Relaxed structures from a DFT study of Ti(CH3)Cl3 adsorbed on Al-terminated Al3Ti(110) precovered with 7.1 CH3 per nm²

They can include metastable forms and reference structures, such as a clean host or a free molecule. Learned potentials proposed many of the starting structures, and made any amorphous part.

A slab (Al66C11Cl3H33Ti19), relaxed in rev-vdW-DF2 with the first 48 atoms held:
132
Lattice="10.842 0 0 -2.7105 12.9145 0 0 0 30" pbc="T T F"
Al 1.355 2.152 6
Al 4.066 2.152 6
Al 6.776 2.152 6
Al 9.487 2.152 6
Al -1.355 6.457 6
Al 1.355 6.457 6
Al 4.066 6.457 6
Al 6.776 6.457 6
Al -1.355 10.762 6
Al 1.355 10.762 6
Al 4.066 10.762 6
Al 6.776 10.762 6
Al 0 0 7.355
Ti 2.711 0 7.355
Al 5.421 0 7.355
Ti 8.132 0 7.355
Ti 0 4.305 7.355
Al 2.71 4.305 7.355
Ti 5.421 4.305 7.355
Al 8.132 4.305 7.355
Al 0 8.61 7.355
Ti 2.711 8.61 7.355
Al 5.421 8.61 7.355
Ti 8.131 8.61 7.355
Al 1.355 2.152 8.71
Al 4.066 2.152 8.71
Al 6.776 2.152 8.71
Al 9.487 2.152 8.71
Al -1.355 6.457 8.71
Al 1.355 6.457 8.71
Al 4.066 6.457 8.71
Al 6.776 6.457 8.71
Al -1.355 10.762 8.71
Al 1.355 10.762 8.71
Al 4.066 10.762 8.71
Al 6.776 10.762 8.71
Ti 0 0 10.066
Al 2.711 0 10.066
Ti 5.421 0 10.066
Al 8.132 0 10.066
Al 0 4.305 10.066
Ti 2.71 4.305 10.066
Al 5.421 4.305 10.066
Ti 8.132 4.305 10.066
Ti 0 8.61 10.066
Al 2.711 8.61 10.066
Ti 5.421 8.61 10.066
Al 8.131 8.61 10.066
Al 9.481 2.159 11.278
Al 4.084 6.443 11.323
Al 1.35 10.753 11.282
Al 1.355 2.134 11.45
Al 4.077 2.139 11.435
Al 6.779 2.182 11.447
Al 1.362 6.447 11.445
Al 6.749 6.498 11.448
Al 4.055 10.784 11.448
Al 6.79 10.781 11.433
Al 9.455 6.44 11.457
Al -1.338 10.721 11.467
Ti 8.145 0.046 12.7
Ti 0.004 4.267 12.695
Ti 2.701 8.606 12.713
Ti 0.021 12.882 12.715
Ti 5.412 4.305 12.792
Al 5.454 0.049 12.939
Al 8.127 4.337 12.892
Ti 8.104 8.604 12.851
Al 5.385 8.75 12.899
Al -2.671 12.879 12.912
Al 2.697 4.226 12.981
Al -0.013 8.484 13.014
Al 9.504 2.145 13.844
Al 1.362 10.752 13.839
Al 4.057 6.512 13.88
Al 6.766 6.483 14.094
Al 4.052 2.04 14.22
Al 6.748 10.919 14.191
Al 1.302 2.138 14.282
Al 6.847 2.148 14.257
Al -1.255 6.228 14.251
Al 1.434 6.405 14.289
Al -1.292 10.764 14.268
Al 4.009 10.776 14.27
H 5.241 4.285 15.094
H 7.94 8.728 15.223
C 5.252 5.387 15.299
C 7.219 7.913 15.462
H 6.283 8.401 15.777
H 4.34 5.565 15.91
H 6.068 5.546 16.029
C 6.874 11.508 16.125
C 4.144 1.612 16.195
C 7.31 2.375 16.21
C 9.399 5.729 16.195
C -0.864 10.488 16.224
C 0.925 2.172 16.265
H 8.279 2.885 16.343
C 1.708 6.572 16.288
H 7.671 7.399 16.323
H 0.052 9.88 16.332
C 3.671 10.703 16.257
H 7.787 12.102 16.279
H 5.064 1.056 16.424
H -0.675 4.967 16.407
H 8.422 5.276 16.423
H 6.013 12.154 16.351
H 3.292 0.972 16.464
H -0.102 2.497 16.498
H 2.654 7.081 16.529
H 2.814 10.053 16.492
H 3.452 11.712 16.645
H 1.072 1.179 16.717
H 7.392 1.387 16.692
H 0.9 7.177 16.729
H -0.684 11.455 16.722
H 4.117 2.509 16.834
H 1.613 2.877 16.76
H 6.554 2.959 16.757
H 1.7 5.586 16.781
H -1.672 9.969 16.761
H 4.547 10.316 16.798
H 6.883 10.67 16.84
H -1.282 6.571 16.887
H 4.852 7.889 17.621
C 4.633 7.883 18.702
Cl 6.562 5.149 18.88
H 3.773 7.226 18.909
H 4.414 8.909 19.04
Cl 7.905 8.543 19.156
Ti 6.274 7.173 19.693
Cl 5.744 7.208 21.815

A slab (Al66C11Cl3H33Ti19), relaxed in rev-vdW-DF2 with the first 48 atoms held:
132
Lattice="10.842 0 0 -2.7105 12.9145 0 0 0 30" pbc="T T F"
Al 1.355 2.152 6
Al 4.066 2.152 6
Al 6.776 2.152 6
Al 9.487 2.152 6
Al -1.355 6.457 6
Al 1.355 6.457 6
Al 4.066 6.457 6
Al 6.776 6.457 6
Al -1.355 10.762 6
Al 1.355 10.762 6
Al 4.066 10.762 6
Al 6.776 10.762 6
Al 0 0 7.355
Ti 2.711 0 7.355
Al 5.421 0 7.355
Ti 8.132 0 7.355
Ti 0 4.305 7.355
Al 2.71 4.305 7.355
Ti 5.421 4.305 7.355
Al 8.132 4.305 7.355
Al 0 8.61 7.355
Ti 2.711 8.61 7.355
Al 5.421 8.61 7.355
Ti 8.131 8.61 7.355
Al 1.355 2.152 8.71
Al 4.066 2.152 8.71
Al 6.776 2.152 8.71
Al 9.487 2.152 8.71
Al -1.355 6.457 8.71
Al 1.355 6.457 8.71
Al 4.066 6.457 8.71
Al 6.776 6.457 8.71
Al -1.355 10.762 8.71
Al 1.355 10.762 8.71
Al 4.066 10.762 8.71
Al 6.776 10.762 8.71
Ti 0 0 10.066
Al 2.711 0 10.066
Ti 5.421 0 10.066
Al 8.132 0 10.066
Al 0 4.305 10.066
Ti 2.71 4.305 10.066
Al 5.421 4.305 10.066
Ti 8.132 4.305 10.066
Ti 0 8.61 10.066
Al 2.711 8.61 10.066
Ti 5.421 8.61 10.066
Al 8.131 8.61 10.066
Al 9.478 2.159 11.282
Al 1.363 10.755 11.284
Al 4.079 2.139 11.438
Al 1.363 6.444 11.425
Al 4.075 6.423 11.378
Al 9.47 6.436 11.428
Al 6.75 6.499 11.441
Al -1.324 10.741 11.44
Al 6.785 10.797 11.416
Al 1.348 2.13 11.455
Al 6.786 2.182 11.463
Al 4.059 10.772 11.45
Ti 8.155 0.019 12.721
Ti -0.019 4.286 12.705
Ti 2.721 8.588 12.715
Ti 8.159 8.669 12.741
Ti 0.022 12.863 12.719
Ti 5.399 4.325 12.844
Al 5.465 0.032 12.934
Al 2.667 4.214 12.91
Al 8.105 4.354 12.94
Al 5.433 8.714 12.916
Al -2.669 12.847 12.946
Al 0.01 8.518 12.953
Al 9.494 2.142 13.844
Al 1.373 10.747 13.844
Al 4.069 6.508 14
Al 6.854 6.613 14.122
Al 4.05 2.026 14.19
Al -1.302 6.352 14.223
Al 1.393 6.465 14.24
Al 6.789 10.804 14.22
Al 1.296 2.175 14.284
Al 6.839 2.162 14.274
Al -1.288 10.663 14.3
Al 4.023 10.741 14.272
H 5.216 4.279 15.149
C 4.532 5.128 15.426
H 3.603 4.665 15.79
C 6.661 7.469 15.943
H 5.686 7.975 16.041
C 4.139 1.456 16.13
H 7.447 8.233 16.058
C 6.87 11.488 16.126
C 7.268 2.36 16.237
C 9.358 5.854 16.173
C 1.637 6.706 16.234
H 5.047 0.861 16.302
C 0.984 2.274 16.272
H 8.431 5.288 16.345
H 5.039 5.624 16.266
C -0.876 10.412 16.259
C 3.716 10.598 16.261
H 7.79 12.071 16.281
H 6.015 12.151 16.319
H 3.273 0.817 16.357
H 8.234 2.87 16.384
H -0.639 5.204 16.444
H 0.056 9.832 16.379
H 0.015 2.743 16.504
H 2.592 7.202 16.468
H 2.822 9.995 16.485
H 0.828 7.344 16.622
H 0.993 1.272 16.728
H 7.338 1.373 16.721
H 3.575 11.597 16.704
H 4.141 2.305 16.831
H 1.769 2.875 16.756
H 6.5 2.949 16.763
H 1.603 5.746 16.771
H 6.78 6.741 16.756
H 9.36 6.73 16.839
H -1.68 9.862 16.773
H 4.577 10.125 16.759
H -0.736 11.378 16.77
H 6.853 10.668 16.861
H 4.43 7.812 18.053
Cl 6.391 5.1 19.081
C 4.305 7.751 19.145
H 3.502 7.039 19.396
Cl 7.575 8.575 19.37
H 4.07 8.748 19.551
Ti 6.064 7.094 19.95
Cl 5.717 7.031 22.107

A slab (Al66C11Cl3H33Ti19), relaxed in rev-vdW-DF2 with the first 48 atoms held:
132
Lattice="10.842 0 0 -2.7105 12.9145 0 0 0 30" pbc="T T F"
Al 1.355 2.152 6
Al 4.066 2.152 6
Al 6.776 2.152 6
Al 9.487 2.152 6
Al -1.355 6.457 6
Al 1.355 6.457 6
Al 4.066 6.457 6
Al 6.776 6.457 6
Al -1.355 10.762 6
Al 1.355 10.762 6
Al 4.066 10.762 6
Al 6.776 10.762 6
Al 0 0 7.355
Ti 2.711 0 7.355
Al 5.421 0 7.355
Ti 8.132 0 7.355
Ti 0 4.305 7.355
Al 2.71 4.305 7.355
Ti 5.421 4.305 7.355
Al 8.132 4.305 7.355
Al 0 8.61 7.355
Ti 2.711 8.61 7.355
Al 5.421 8.61 7.355
Ti 8.131 8.61 7.355
Al 1.355 2.152 8.71
Al 4.066 2.152 8.71
Al 6.776 2.152 8.71
Al 9.487 2.152 8.71
Al -1.355 6.457 8.71
Al 1.355 6.457 8.71
Al 4.066 6.457 8.71
Al 6.776 6.457 8.71
Al -1.355 10.762 8.71
Al 1.355 10.762 8.71
Al 4.066 10.762 8.71
Al 6.776 10.762 8.71
Ti 0 0 10.066
Al 2.711 0 10.066
Ti 5.421 0 10.066
Al 8.132 0 10.066
Al 0 4.305 10.066
Ti 2.71 4.305 10.066
Al 5.421 4.305 10.066
Ti 8.132 4.305 10.066
Ti 0 8.61 10.066
Al 2.711 8.61 10.066
Ti 5.421 8.61 10.066
Al 8.131 8.61 10.066
Al 9.477 2.159 11.282
Al 1.364 10.757 11.283
Al 4.078 2.139 11.437
Al 1.363 6.446 11.42
Al 4.073 6.421 11.375
Al 9.471 6.438 11.423
Al -1.323 10.743 11.438
Al 4.061 10.773 11.449
Al 6.785 10.797 11.417
Al 1.346 2.129 11.455
Al 6.785 2.185 11.465
Al 6.746 6.498 11.457
Ti 8.155 0.021 12.722
Ti -0.022 4.291 12.707
Ti 2.723 8.593 12.711
Ti 8.164 8.668 12.736
Ti 0.022 12.863 12.717
Ti 5.393 4.328 12.845
Al 5.465 0.034 12.929
Al 2.663 4.212 12.906
Al 8.099 4.368 12.949
Al 0.013 8.526 12.943
Al 5.439 8.713 12.926
Al -2.67 12.848 12.949
Al 9.488 2.145 13.843
Al 1.375 10.751 13.842
Al 4.075 6.518 13.994
Al 4.046 2.027 14.182
Al -1.307 6.378 14.217
Al 1.395 6.474 14.217
Al 6.855 6.655 14.176
Al 6.794 10.798 14.226
Al 1.291 2.18 14.283
Al 6.836 2.168 14.28
Al -1.286 10.666 14.297
Al 4.024 10.753 14.268
H 5.205 4.276 15.139
C 4.501 5.111 15.403
H 3.571 4.637 15.747
C 6.641 7.402 16.042
C 4.125 1.432 16.115
C 6.862 11.472 16.134
C 7.238 2.378 16.247
C 9.394 5.838 16.163
C 1.64 6.735 16.207
H 5.669 7.909 16.156
H 7.432 8.155 16.189
H 3.259 0.79 16.33
H 5.034 0.836 16.284
C 0.975 2.265 16.27
H 8.467 5.273 16.337
H 4.98 5.616 16.255
C -0.875 10.4 16.256
C 3.696 10.634 16.254
H 7.79 12.037 16.305
H 6.016 12.149 16.321
H 8.206 2.885 16.397
H -0.601 5.181 16.408
H 2.595 7.227 16.446
H 0.055 9.816 16.37
H 0.001 2.723 16.503
H 2.757 10.106 16.483
H 0.829 7.382 16.576
H 0.994 1.26 16.72
H 7.3 1.394 16.739
H 1.596 5.776 16.747
H 4.513 10.089 16.749
H 3.638 11.641 16.699
H 4.123 2.273 16.825
H 1.753 2.872 16.761
H 6.466 2.973 16.762
H 6.741 6.649 16.838
H 9.408 6.703 16.843
H -1.682 9.85 16.764
H -0.731 11.362 16.773
H 6.818 10.646 16.862
Cl 3.413 4.324 18.944
H 0.966 6.841 18.996
Cl 4.307 7.877 18.981
Ti 3.281 6.239 20.018
C 1.304 6.741 20.04
H 0.738 5.947 20.552
H 1.186 7.698 20.573
Cl 3.861 6.072 22.121

A slab (Al66C11Cl3H33Ti19), relaxed in rev-vdW-DF2 with the first 48 atoms held:
132
Lattice="10.842 0 0 -2.7105 12.9145 0 0 0 30" pbc="T T F"
Al 1.355 2.152 6
Al 4.066 2.152 6
Al 6.776 2.152 6
Al 9.487 2.152 6
Al -1.355 6.457 6
Al 1.355 6.457 6
Al 4.066 6.457 6
Al 6.776 6.457 6
Al -1.355 10.762 6
Al 1.355 10.762 6
Al 4.066 10.762 6
Al 6.776 10.762 6
Al 0 0 7.355
Ti 2.711 0 7.355
Al 5.421 0 7.355
Ti 8.132 0 7.355
Ti 0 4.305 7.355
Al 2.71 4.305 7.355
Ti 5.421 4.305 7.355
Al 8.132 4.305 7.355
Al 0 8.61 7.355
Ti 2.711 8.61 7.355
Al 5.421 8.61 7.355
Ti 8.131 8.61 7.355
Al 1.355 2.152 8.71
Al 4.066 2.152 8.71
Al 6.776 2.152 8.71
Al 9.487 2.152 8.71
Al -1.355 6.457 8.71
Al 1.355 6.457 8.71
Al 4.066 6.457 8.71
Al 6.776 6.457 8.71
Al -1.355 10.762 8.71
Al 1.355 10.762 8.71
Al 4.066 10.762 8.71
Al 6.776 10.762 8.71
Ti 0 0 10.066
Al 2.711 0 10.066
Ti 5.421 0 10.066
Al 8.132 0 10.066
Al 0 4.305 10.066
Ti 2.71 4.305 10.066
Al 5.421 4.305 10.066
Ti 8.132 4.305 10.066
Ti 0 8.61 10.066
Al 2.711 8.61 10.066
Ti 5.421 8.61 10.066
Al 8.131 8.61 10.066
Al 9.479 2.158 11.281
Al 1.364 10.756 11.283
Al 4.079 2.139 11.439
Al 1.364 6.446 11.423
Al 4.075 6.421 11.376
Al 9.471 6.437 11.426
Al -1.323 10.742 11.438
Al 4.06 10.772 11.45
Al 6.785 10.796 11.415
Al 1.347 2.131 11.454
Al 6.786 2.183 11.463
Al 6.749 6.498 11.452
Ti 8.155 0.018 12.719
Ti -0.019 4.288 12.707
Ti 2.723 8.591 12.713
Ti 8.163 8.67 12.739
Ti 0.022 12.864 12.717
Ti 5.398 4.325 12.845
Al 5.465 0.033 12.932
Al 2.667 4.214 12.914
Al 8.103 4.362 12.947
Al 0.012 8.523 12.946
Al 5.437 8.712 12.922
Al -2.67 12.846 12.943
Al 9.49 2.144 13.842
Al 1.375 10.749 13.842
Al 4.075 6.508 13.995
Al 4.048 2.027 14.19
Al -1.301 6.362 14.218
Al 1.395 6.472 14.23
Al 6.858 6.639 14.157
Al 6.791 10.803 14.221
Al 1.294 2.166 14.277
Al 6.837 2.163 14.274
Al -1.286 10.667 14.296
Al 4.024 10.746 14.271
H 5.206 4.268 15.137
C 4.537 5.127 15.421
H 3.608 4.676 15.8
C 6.676 7.455 16
C 4.128 1.45 16.128
H 5.704 7.964 16.104
H 7.465 8.217 16.11
C 6.861 11.478 16.13
C 7.262 2.337 16.238
C 9.386 5.827 16.162
C 1.634 6.779 16.214
H 3.261 0.81 16.349
H 5.036 0.855 16.301
C 0.957 2.234 16.261
H 8.464 5.252 16.33
H 5.065 5.619 16.251
C -0.873 10.42 16.256
C 3.706 10.608 16.259
H 7.786 12.048 16.298
H 6.012 12.151 16.317
H 8.228 2.846 16.393
H -0.603 5.18 16.416
H 2.567 7.326 16.421
H 0.057 9.839 16.376
H -0.019 2.686 16.496
H 2.766 10.079 16.483
H 0.8 7.394 16.587
H 0.98 1.225 16.703
H 7.333 1.343 16.709
H 4.525 10.058 16.748
H 3.65 11.61 16.715
H 4.125 2.297 16.831
H 1.731 2.841 16.758
H 6.493 2.918 16.77
H 1.647 5.837 16.784
H 6.796 6.727 16.815
H 9.386 6.691 16.843
H -1.679 9.873 16.771
H -0.731 11.387 16.764
H 6.823 10.653 16.858
H 4.33 7.329 18.038
Cl 3.031 4.23 19.015
Cl 6.615 4.925 19.079
C 4.286 7.357 19.138
H 3.287 7.685 19.466
H 5.06 8.038 19.528
Ti 4.635 5.475 19.849
Cl 4.562 5.647 22.029

A slab (Al66C11Cl3H33Ti19), relaxed in rev-vdW-DF2 with the first 48 atoms held:
132
Lattice="10.842 0 0 -2.7105 12.9145 0 0 0 30" pbc="T T F"
Al 1.355 2.152 6
Al 4.066 2.152 6
Al 6.776 2.152 6
Al 9.487 2.152 6
Al -1.355 6.457 6
Al 1.355 6.457 6
Al 4.066 6.457 6
Al 6.776 6.457 6
Al -1.355 10.762 6
Al 1.355 10.762 6
Al 4.066 10.762 6
Al 6.776 10.762 6
Al 0 0 7.355
Ti 2.71 0 7.355
Al 5.421 0 7.355
Ti 8.132 0 7.355
Ti 0 4.305 7.355
Al 2.71 4.305 7.355
Ti 5.421 4.305 7.355
Al 8.132 4.305 7.355
Al 0 8.61 7.355
Ti 2.71 8.61 7.355
Al 5.421 8.61 7.355
Ti 8.132 8.61 7.355
Al 1.355 2.152 8.71
Al 4.066 2.152 8.71
Al 6.776 2.152 8.71
Al 9.487 2.152 8.71
Al -1.355 6.457 8.71
Al 1.355 6.457 8.71
Al 4.066 6.457 8.71
Al 6.776 6.457 8.71
Al -1.355 10.762 8.71
Al 1.355 10.762 8.71
Al 4.066 10.762 8.71
Al 6.776 10.762 8.71
Ti 0 0 10.066
Al 2.71 0 10.066
Ti 5.421 0 10.066
Al 8.132 0 10.066
Al 0 4.305 10.066
Ti 2.71 4.305 10.066
Al 5.421 4.305 10.066
Ti 8.132 4.305 10.066
Ti 0 8.61 10.066
Al 2.71 8.61 10.066
Ti 5.421 8.61 10.066
Al 8.132 8.61 10.066
Al 9.478 2.159 11.282
Al 1.363 10.755 11.284
Al 4.079 2.14 11.438
Al 1.363 6.444 11.425
Al 4.075 6.423 11.378
Al 9.47 6.437 11.428
Al 6.75 6.5 11.441
Al -1.324 10.741 11.44
Al 4.059 10.772 11.45
Al 6.785 10.797 11.416
Al 1.348 2.13 11.455
Al 6.786 2.182 11.462
Ti 8.156 0.019 12.721
Ti -0.018 4.286 12.705
Ti 2.722 8.588 12.715
Ti 8.159 8.67 12.741
Ti 0.022 12.864 12.719
Ti 5.399 4.325 12.844
Al 5.465 0.032 12.933
Al 2.668 4.214 12.911
Al 8.105 4.354 12.941
Al 5.433 8.714 12.917
Al -2.669 12.847 12.947
Al 0.011 8.518 12.953
Al 9.494 2.142 13.844
Al 1.374 10.748 13.844
Al 4.069 6.508 14
Al 6.854 6.613 14.121
Al 4.05 2.026 14.189
Al -1.301 6.352 14.223
Al 1.394 6.467 14.242
Al 6.79 10.804 14.221
Al 1.296 2.175 14.284
Al 6.839 2.162 14.274
Al -1.288 10.664 14.3
Al 4.023 10.743 14.272
H 5.217 4.279 15.15
C 4.532 5.127 15.426
H 3.603 4.663 15.789
C 6.661 7.468 15.942
H 5.687 7.974 16.039
C 4.138 1.454 16.129
H 7.448 8.231 16.058
C 6.872 11.483 16.129
C 7.268 2.36 16.237
C 9.36 5.856 16.174
C 1.641 6.709 16.236
H 5.048 0.861 16.302
C 0.984 2.272 16.272
H 8.433 5.29 16.346
H 5.037 5.625 16.266
C -0.873 10.412 16.258
C 3.714 10.604 16.26
H 6.017 12.146 16.323
H 7.792 12.066 16.285
H 3.273 0.815 16.355
H 8.233 2.872 16.383
H -0.637 5.207 16.446
H 0.059 9.833 16.377
H 0.015 2.742 16.504
H 2.595 7.204 16.47
H 2.819 10.003 16.485
H 0.831 7.347 16.625
H 0.992 1.269 16.727
H 7.34 1.372 16.72
H 3.573 11.604 16.701
H 4.139 2.303 16.831
H 1.769 2.873 16.758
H 6.499 2.947 16.763
H 1.606 5.748 16.774
H 6.779 6.739 16.755
H 9.362 6.733 16.839
H -1.676 9.862 16.773
H 4.573 10.131 16.759
H -0.733 11.378 16.769
H 6.854 10.661 16.861
H 4.489 7.859 18.077
Cl 6.386 5.094 19.076
C 4.383 7.808 19.172
H 3.561 7.126 19.443
Cl 7.682 8.529 19.356
H 4.191 8.815 19.577
Ti 6.131 7.095 19.951
Cl 5.811 7.038 22.113

A slab (Al66C11Cl3H33Ti19), relaxed in rev-vdW-DF2 with the first 48 atoms held:
132
Lattice="10.842 0 0 -2.7105 12.9145 0 0 0 30" pbc="T T F"
Al 1.355 2.152 6
Al 4.066 2.152 6
Al 6.776 2.152 6
Al 9.487 2.152 6
Al -1.355 6.457 6
Al 1.355 6.457 6
Al 4.066 6.457 6
Al 6.776 6.457 6
Al -1.355 10.762 6
Al 1.355 10.762 6
Al 4.066 10.762 6
Al 6.776 10.762 6
Al 0 0 7.355
Ti 2.711 0 7.355
Al 5.421 0 7.355
Ti 8.132 0 7.355
Ti 0 4.305 7.355
Al 2.71 4.305 7.355
Ti 5.421 4.305 7.355
Al 8.132 4.305 7.355
Al 0 8.61 7.355
Ti 2.711 8.61 7.355
Al 5.421 8.61 7.355
Ti 8.131 8.61 7.355
Al 1.355 2.152 8.71
Al 4.066 2.152 8.71
Al 6.776 2.152 8.71
Al 9.487 2.152 8.71
Al -1.355 6.457 8.71
Al 1.355 6.457 8.71
Al 4.066 6.457 8.71
Al 6.776 6.457 8.71
Al -1.355 10.762 8.71
Al 1.355 10.762 8.71
Al 4.066 10.762 8.71
Al 6.776 10.762 8.71
Ti 0 0 10.066
Al 2.711 0 10.066
Ti 5.421 0 10.066
Al 8.132 0 10.066
Al 0 4.305 10.066
Ti 2.71 4.305 10.066
Al 5.421 4.305 10.066
Ti 8.132 4.305 10.066
Ti 0 8.61 10.066
Al 2.711 8.61 10.066
Ti 5.421 8.61 10.066
Al 8.131 8.61 10.066
Al -1.37 10.729 11.327
Al 6.754 10.786 11.333
Al 4.07 2.108 11.358
Al 6.765 2.161 11.425
Al 9.506 2.154 11.405
Al 1.316 6.483 11.419
Al 4.058 6.483 11.437
Al 6.788 6.475 11.441
Al 1.362 10.742 11.411
Al 9.473 6.491 11.533
Al 4.057 10.744 11.481
Al 1.383 2.12 11.607
Ti -0.023 4.3 12.746
Al 0.059 8.678 12.731
Ti 8.104 8.711 12.743
Ti -0.085 12.803 12.722
Ti 8.062 0.034 12.799
Ti 5.387 4.231 12.835
Al 8.085 4.333 12.812
Al 2.699 4.476 12.802
Al 8.039 12.815 12.802
Al 2.606 12.864 12.809
Al 5.441 8.496 12.883
Ti 2.712 8.659 12.854
Al 3.592 2.199 13.838
Al -1.482 10.806 13.928
Al 6.57 10.794 13.977
Al 6.804 2.083 14.077
Al 9.668 2.125 14.096
Al 4.034 6.344 14.232
Al 6.789 6.398 14.151
Al 1.086 6.538 14.172
Al 1.16 10.799 14.229
Al 3.897 11.056 14.296
H 8.655 8.09 14.627
Al 1.292 3.736 14.927
H 3.022 8.398 14.923
H 5.225 4.179 15.006
Al 9.604 4.925 14.952
C -1.819 9.084 15.006
H -0.121 12.913 14.964
C 3.135 0.925 15.291
C 5.785 3.264 15.348
C 3.58 9.304 15.289
H 0.61 1.073 15.429
H -0.814 8.862 15.377
Ti 8.4 0.23 15.669
H 4.543 8.921 15.653
H 4.067 0.573 15.757
C 10.469 1.313 15.865
H 8.387 9.302 15.873
H 5.097 2.705 16.002
H 6.584 3.666 15.99
H 2.498 1.353 16.073
C 7.049 6.818 16.102
C 0.792 7.003 16.125
C 3.978 6.23 16.25
H 2.99 9.623 16.16
C 0.71 10.672 16.218
H -0.221 7.385 16.315
H 6.489 7.749 16.29
H 8.083 7 16.411
H 1.503 7.789 16.413
H -0.324 11.01 16.407
Cl 6.728 11.035 16.351
Cl 3.604 12.197 16.372
H 10.303 0.429 16.523
H -0.291 2.143 16.575
H 4.554 5.36 16.594
H 2.961 6.122 16.632
H 0.792 9.654 16.622
H 6.637 6.034 16.749
H 4.413 7.119 16.723
C 1.943 3.614 16.807
H 3.041 3.638 16.847
H 0.937 6.163 16.814
H 1.355 11.323 16.822
C 9.309 4.785 16.904
H 8.293 4.458 17.152
Cl 7.902 1.726 17.348
H 1.612 2.688 17.299
H -0.843 4.044 17.337
H 1.575 4.45 17.419
H 9.495 5.741 17.412

A slab (Al66C10H30Ti18), relaxed in rev-vdW-DF2 with the first 48 atoms held:
124
Lattice="10.842 0 0 -2.7105 12.9145 0 0 0 30" pbc="T T F"
Al 1.355 2.152 6
Al 4.066 2.152 6
Al 6.776 2.152 6
Al 9.487 2.152 6
Al -1.355 6.457 6
Al 1.355 6.457 6
Al 4.066 6.457 6
Al 6.776 6.457 6
Al -1.355 10.762 6
Al 1.355 10.762 6
Al 4.066 10.762 6
Al 6.776 10.762 6
Al 0 0 7.355
Ti 2.711 0 7.355
Al 5.421 0 7.355
Ti 8.132 0 7.355
Ti 0 4.305 7.355
Al 2.71 4.305 7.355
Ti 5.421 4.305 7.355
Al 8.132 4.305 7.355
Al 0 8.61 7.355
Ti 2.711 8.61 7.355
Al 5.421 8.61 7.355
Ti 8.131 8.61 7.355
Al 1.355 2.152 8.71
Al 4.066 2.152 8.71
Al 6.776 2.152 8.71
Al 9.487 2.152 8.71
Al -1.355 6.457 8.71
Al 1.355 6.457 8.71
Al 4.066 6.457 8.71
Al 6.776 6.457 8.71
Al -1.355 10.762 8.71
Al 1.355 10.762 8.71
Al 4.066 10.762 8.71
Al 6.776 10.762 8.71
Ti 0 0 10.066
Al 2.711 0 10.066
Ti 5.421 0 10.066
Al 8.132 0 10.066
Al 0 4.305 10.066
Ti 2.71 4.305 10.066
Al 5.421 4.305 10.066
Ti 8.132 4.305 10.066
Ti 0 8.61 10.066
Al 2.711 8.61 10.066
Ti 5.421 8.61 10.066
Al 8.131 8.61 10.066
Al 9.477 2.159 11.281
Al 1.364 10.757 11.282
Al 4.077 2.14 11.436
Al 1.363 6.445 11.425
Al 4.073 6.421 11.375
Al 9.471 6.437 11.422
Al -1.323 10.744 11.437
Al 4.061 10.773 11.449
Al 6.785 10.797 11.417
Al 1.345 2.13 11.454
Al 6.785 2.185 11.464
Al 6.746 6.496 11.46
Ti 8.155 0.021 12.721
Ti -0.024 4.292 12.708
Ti 2.722 8.592 12.712
Ti 8.163 8.668 12.735
Ti 0.022 12.865 12.716
Ti 5.392 4.327 12.844
Al 5.465 0.033 12.931
Al 2.661 4.213 12.906
Al 8.097 4.37 12.95
Al 0.013 8.527 12.944
Al 5.438 8.712 12.925
Al -2.67 12.85 12.946
Al 9.489 2.146 13.841
Al 1.374 10.752 13.842
Al 4.073 6.515 13.994
Al 4.047 2.025 14.183
Al -1.311 6.388 14.212
Al 1.394 6.482 14.235
Al 6.852 6.669 14.189
Al 6.794 10.798 14.222
Al 1.292 2.178 14.28
Al 6.836 2.169 14.277
Al -1.287 10.669 14.293
Al 4.024 10.748 14.268
H 5.199 4.272 15.142
C 4.492 5.105 15.406
H 3.56 4.63 15.742
C 4.126 1.438 16.118
C 6.623 7.392 16.064
C 6.862 11.488 16.124
C 7.248 2.366 16.243
C 9.384 5.829 16.151
C 1.643 6.726 16.228
H 5.648 7.892 16.181
H 7.408 8.15 16.218
H 3.267 0.786 16.33
H 5.04 0.853 16.294
C 0.978 2.26 16.269
H 8.457 5.263 16.319
H 4.967 5.61 16.259
C -0.881 10.414 16.253
C 3.704 10.602 16.253
H 7.78 12.072 16.282
H 6.005 12.152 16.312
H 8.216 2.872 16.393
H -0.611 5.17 16.391
H 0.056 9.845 16.377
H -0.001 2.706 16.504
H 2.601 7.214 16.464
H 2.787 10.033 16.472
H 0.837 7.371 16.611
H 1.01 1.256 16.719
H 7.312 1.379 16.727
H 4.543 10.089 16.748
H 3.601 11.602 16.706
H 4.109 2.28 16.826
H 1.75 2.877 16.757
H 6.479 2.957 16.764
H 1.599 5.768 16.768
H 9.4 6.687 16.839
H -1.683 9.852 16.757
H -0.757 11.38 16.767
H 6.731 6.632 16.852
H 6.84 10.669 16.86
